Computed values

Compound; Symmetry; System; Functional; Formation enthalpy [eV]
Ba2Ge3InZn4; P-4m2; Va(Zn)× center (site 1 of 3), 30-atom cell, from the pure elements; r2SCAN meta-GGA; 0.92
K2Ag2ZrS4; C2; neutral Zr vacancy, 36-atom cell, from the pure elements; DFT (PBEsol); 8.17